Computed values

* lone Ti adatom on biaxially stretched single-layer WS2 (1.5% tensile strain): r²SCAN+rVV10 nearest-neighbour distance to S at the saddle point for the most facile hop 2.42 Å, height h at the TS of the most favorable hop, above the top atom of the clean surface 1.83 Å, Bader charge at the saddle point of the lowest-barrier hop 0.78 e, magnitude of the Hirshfeld atomic spin population N↑ − N↓ of the adatom at the easiest hop's saddle point 2.80 μ_B
* C/1T-SnS2 monolayer (single adatom): r²SCAN+rVV10 nearest-neighbour distance to S at the saddle point for the most facile hop 1.70 Å, height h at the TS of the most favorable hop, above the top atom of the clean surface 0.76 Å, Bader charge at the saddle point of the lowest-barrier hop -0.39 e, magnitude of the Hirshfeld atomic spin population N↑ − N↓ of the adatom at the easiest hop's saddle point 0.50 μ_B